We ran DFT (PBEsol) on a neutral N vacancy in Mn2FeC6N6 (space group P-31m) (30-atom cell) and found that its total spin moment m_s of the cell is 3 μ_B and its highest spin magnetic moment among all atomic sites is 4.176 μ_B.